DFT results

formula, space group, method, total magnetic moment per atom [μB/atom]
KPt4Ge2, P42/mnm, r2SCAN+rVV10, 0.00
Ga15SbTe8Se32, I-4, r²SCAN, 0.00
Mn-Co-Al compound Mn5Co6Al, Cmmm, r²SCAN, 1.67
Pt-In compound Pt7In3, C2/m, r²SCAN, 0.00
Cr11Si24Sb, F222, r2SCANh, 0.03
AgCd2GaSe4 (silver cadmium gallium selenide), I-42m, r2SCAN+rVV10, 0.00
Gd-Ru-Al compound Gd2Ru3Al, R-3m, r²SCAN, 2.04
Mg2SnS4, Pnma, r²SCAN, 0.00